Simulation summary

- 180° domain wall on (010) in ferroelectric orthorhombic Pca2_1 HfO2 with W substituted for Hf at the wall, tetragonal motif maintained across the boundary, polar layers not offset, defect with charge +2 at (0, 0, 0) in the paraelectric parent cell, 53 Å² of boundary per defect, boundary motion via O ions shifting inside their own cation tetrahedra: r2SCAN on r2SCAN+rVV10 geometries (remark: not checked against measurements) domain-wall propagation barrier in the absence of the defect, at equal wall area 0.282 eV
- hydrogenated a-SiC containing 42 atom % H (Si40C44H60 supercell), reaction Si-H + H2O → Si-OH + H2 of one molecule with one Si-H bond, single representative bond, r = 1.48 Å, attacked Si: r(Si-H) = 1.48 Å, r(Si-C) = 1.87/1.89/1.90 Å, leaving H: bound to 1 Si: rev-vdW-DF2 on r2SCAN+rVV10 geometries (remark: the same calculation in r2SCAN+rVV10 missed its lab check on reaction energies; the glass is a bond-switching model) E_products − E_reactants (free molecule and empty glass as reactants, byproduct removed to the gas phase) -0.65 eV
- one Zn atom on free-standing pristine monolayer 1H-TaS2, at the transition state for passing through: rev-vdW-DF2 out-of-plane distance from the centre plane of the sheet 0.33 angstrom, Bader charge of Zn 0.58 e, Zn magnetic moment (Hirshfeld) 0.00 μB, M_tot 0 μB, nearest-neighbor Zn–S distance 2.22 angstrom, nearest-neighbor Zn–Ta distance 2.62 angstrom
- trigonal Y2CH2 [P-3m1, No. 164], geometry optimized at the r²SCAN level: DFT-r2SCAN ⟨vF⟩ 4.07 ×10⁵ m/s
- gas-phase reaction ZrCl3(OEt) → ZrCl3(OH) + C2H4: ωB97M(2)//PBE0-D3(BJ) (remark: not checked against measurements) ΔH_298K for the reaction 76.9 kJ mol⁻¹
- wurtzite gallium nitride [P6_3mc, No. 186], hydrogen–lithium complex (H_i–Li_Ga), overall spin moment 2 μB when the defect charge is +1, 1 μB when it is 0: DFT-HSE06 (remark: such values missed their lab check) ħΩ (charge +1, +1/0 configuration coordinate) 32 meV, lattice relaxation energy in charge state 0, starting from the relaxed structure of charge state +1 0.63 eV, SHR in charge state 0, from the geometry of charge state +1 15, ħΩ (charge 0, +1/0 configuration coordinate) 36 meV
- NaCl-type GaN with 4.17% Ca and 4.17% Hf substitution on the cation sublattice, zero pressure, one Ga44Ca2Hf2N48 SQS: HSE06 on r2SCAN+rVV10 geometries (remark: not checked against measurements) valence band offset relative to the wurtzite phase (anion-aligned) 0.22 eV, CBM relative to wurtzite CBM (aligned at the anions) -1.04 eV
- orthorhombic silicon carbodiimide nitride [Aea2, No. 41], sulfur atom occupying a nitrogen lattice site, Wyckoff position 8b, coordinated by 1 C at an average distance of 1.21 Å, chemical potentials referenced to the elemental phases (Δμi = 0): DFT-HSE06 (remark: not checked against measurements) defect formation enthalpy with the Fermi energy at midgap 2.51 eV, q minimizing the formation energy E_f(q) at EF = Eg/2 above the VBM 0.00 e, charge-state +1 formation energy (EF at the VB maximum) -0.16 eV, charge-state 0 formation energy (EF at the VB maximum) 2.51 eV, charge-state -1 formation energy (EF at the VB maximum) 6.22 eV